Computed values

Compound, Symmetry, Case, Functional, "Near-Fermi-level density of states (DOS, window half-width ≈ 0.2 eV) [states/eV per atom]", Spin polarization near EF [%], Maximum atom-resolved spin moment [Bohr magnetons]
FePtNi(100), "Imm2, #44", t_film = 5.4 Å, DFT-PBE, 1.169, -70.42, 3.156